DFT results

We ran GGA-PBE on Bi substituting for Sn in V6SnSb [Pm-3] (1 in 4) (remark: doubtful) and found that its density of states within about 0.4 eV of the Fermi energy is 0.915 states/eV per atom.
When TaMoN2 [P-3m1] is calculated with GGA-PBEsol, the density of states within about 0.4 eV of the Fermi energy is 0.375 states/eV per atom.
When Ga substituting for Ge in Ta2W3Ge2Si8 [Fmm2] (16.7% Ga) is calculated with r²SCAN+rVV10, the density of states within about 0.4 eV of the Fermi energy is 0.239 states/eV per atom.
We ran DFT-LDA on a neutral Sb vacancy in In3Sb [Pm-3m] (32-atom cell) and found that its density of states within about 0.4 eV of the Fermi energy is 0.484 states/eV per atom.
When Au5CuSn6 [P-3m1] is calculated with vdW-DF-C09, the density of states within about 0.4 eV of the Fermi energy is 0.326 states/eV per atom.
When FeCo2B [Pnma] is calculated with WC, the density of states within about 0.4 eV of the Fermi energy is 0.947 states/eV per atom, the spin polarisation near the Fermi level is -48.64 % and the largest local magnetic moment (spin contribution) is 2.277 μ_B.
We ran GGA-PBE on Zr4Ge3Sn [P3m1] (+2.4% biaxial strain in the (0001) plane, indexed on the ordered cell) and found that its density of states within about 0.4 eV of the Fermi energy is 0.765 states/eV per atom.
When Sn at the Bi position (SnBi) in BiRuO3 [R3c] (1/6 substitution) is calculated with GGA-PBE (remark: doubtful), the density of states within about 0.4 eV of the Fermi energy is 0.540 states/eV per atom.
We ran DFT-LDA on a neutral C interstitial in Zr3CN [R-3] (30-atom cell) and found that its density of states within about 0.4 eV of the Fermi energy is 0.508 states/eV per atom.
We ran DFT-LDA on In at the Al position (InAl) in B2 nickel monoaluminide (1/16 substitution) and found that its density of states within about 0.4 eV of the Fermi energy is 0.402 states/eV per atom.
When Fe at the W position (FeW) in W2MoNbS8 [P-6m2] (1/6 substitution) is calculated with PBE+D3(BJ), the density of states within about 0.4 eV of the Fermi energy is 0.323 states/eV per atom, the spin polarisation near the Fermi level is 25.17 %, the total spin magnetic moment of the cell is 1.683 μ_B and the largest local magnetic moment (spin contribution) is 1.220 μ_B.
We ran GGA-PBE on FeMo2Ni2 [C2/m] (remark: not the ground state) and found that its density of states within about 0.4 eV of the Fermi energy is 0.865 states/eV per atom, its spin polarisation near the Fermi level is 0.48 %, its largest local magnetic moment (spin contribution) is 2.030 μ_B and its mixing energy relative to Fe3Ni2 and Mo3Ni2 in the C2/m structure is 3.097 meV/atom.